Computed values

Calculations on cubic Sn3Cd2O8 (space group P4_332, no. 212) with DFT (r2SCAN) yield a lightest principal electron mass of 0.25 m₀, a largest principal value of the conduction-band effective mass tensor of 0.25 m₀, an energy separation to the next conduction band at the CBM of 3.15 eV, a minimum interband spacing to the next-higher band over near-edge electron states of 2.73 eV, a splitting between the spin-up and spin-down conduction band minima of 0.00 eV and a minimum eigenvalue of the hole effective-mass tensor of 7.01 m₀. Calculations on tetragonal AgDyTe2 (space group P-42_1m, no. 113) with DFT (r2SCAN) yield a lightest principal electron mass of 0.29 m₀, a largest principal value of the conduction-band effective mass tensor of 0.77 m₀, an energy separation to the next conduction band at the CBM of 0.28 eV, a minimum interband spacing to the next-higher band over near-edge electron states of 0.03 eV, a splitting between the spin-up and spin-down conduction band minima of 0.00 eV and a minimum eigenvalue of the hole effective-mass tensor of 0.38 m₀.